First-principles data

Task: estimate the LDA result for Sr₃Zn₄Si₂ in C2/m, no. 12 (under biaxial strain of +1.5% in the (001) plane).
Answer: volume 23.0 Å³ per atom

Task: estimate the r2SCAN+rVV10 result for W2TiMoTe8 in P3m1 (+1.6% uniaxial strain along [1-100], other dimensions held).
Answer: density of states within about 0.4 eV of the Fermi level 0.212 states/eV per atom, energy relative to the unstrained cell 2.190 meV/atom and uniaxial stress, positive in tension 1.803 GPa

Task: estimate the rev-vdW-DF2 result for Mn6NiBi2 in P-62m.
Answer: density of states within about 0.2 eV of the Fermi level 0.574 states/eV per atom and largest spin moment on one atom 3.614 μB

Q: What does optB88-vdW give for C₃₀H₃₆Br₂N₂O₄ in P1̄, no. 2 (remark: doubtful)?
A: The hole mass (harmonic mean over directions) is 3.755 m_e.

Task: estimate the r2SCAN+D3(BJ) result for TiZrS2Se2 in C2/m.
Answer: formation energy -1.54 eV per atom

Q: What does MACE-MPA-0 (machine-learned potential) give for Pd₂PtSn₄ in C2/m, no. 12?
A: The lowest optical phonon at the zone centre (negative if imaginary) is 51.40 cm⁻¹.

Task: estimate the r2SCAN result for Rh₃CuAl₄ in Pmmm, no. 47.
Answer: volume 13.2 Å³ per atom

Task: estimate the vdW-DF3-opt2 result for In₈NAs₄Sb₃ in R3m, no. 160.
Answer: density of states within about 0.4 eV of the Fermi level 0.116 states/eV per atom

Measurements on Ga2S3 (Cc) find a band gap of 2.8 eV.
Task: estimate the HSEsol result for monoclinic Ga₂S₃.
Answer: theoretical smallest direct gap 2.880 eV

Task: estimate the PET-OMat-S (machine-learned potential) result for Ru₇IrNi₂ in P3m1, no. 156.
Answer: formation energy 0.06 eV per atom

Task: estimate the r2SCAN result for NbZr₂N in Immm, no. 71.
Answer: density 6.953 g/cm³, mean distance to the nearest neighbour 2.187 Å, lattice constant a 3.328 Å, lattice constant b 4.213 Å, lattice constant c 9.856 Å and mean distance from the Nb site to its 2 nearest neighbours 2.107 Å

Task: estimate the PBEsol result for Fe₂Rh₃Pt₂Ni in Pmm2, no. 25.
Answer: spin polarisation near the Fermi level 5.82 % and largest spin moment on one atom 2.451 μB

Task: estimate the PBEsol result for N-Nb₂O₅ in C2/m, no. 12 (under biaxial strain of -1.5% in the (100) plane).
Answer: lowest optical phonon at the zone centre (negative if imaginary) 46.14 cm⁻¹

Q: What does rSCAN give for SrIrIn2 in Cmcm?
A: The density of states within about 0.2 eV of the Fermi level is 0.481 states/eV per atom.

Task: estimate the r2SCAN+D3(BJ) result for YRu₂Cd₃ in P6/mmm, no. 191.
Answer: density of states within about 0.2 eV of the Fermi level 0.946 states/eV per atom

Q: What does PBEsol give for Li₂ThBi₂ in P3̄m1, no. 164 (under an applied pressure of 1 GPa)?
A: The hole mass (harmonic mean over directions) is 0.259 m_e.